BEEF-vdW on rev-vdW-DF2 geometries predicts that an ordered monolayer of the phosphonic acid C12H27O3P (R-PO(OH)2 → RPO3H* + H*, R = dodecyl, H* on a surface anion) on clean h-La₂O₃(0001) surface (areal density 3.74 nm⁻², 2-molecule supercell) (remark: not checked against measurements; protons moved, so the layer isn't quite the equation's product; includes a rearrangement of the surface) has a reaction energy per molecule relative to the uncoated surface and gas-phase molecules (negative = favorable) of -3.67 eV.
r²SCAN+rVV10 on rev-vdW-DF2 geometries predicts that an ordered monolayer of the silanetriol C8H20O3Si (O-H* + R-Si(OH)3 → O-Si(OH)2R* + H2O, R = octyl) on α-quartz SiO2(10-10) with 7.6 vicinal silanols per nm² (3.82 molecules per nm², 1 per cell) (remark: not checked against measurements; the silanes aren't cross-linked) has a reaction energy per molecule relative to the uncoated surface and gas-phase molecules (negative = favorable) of -1.26 eV.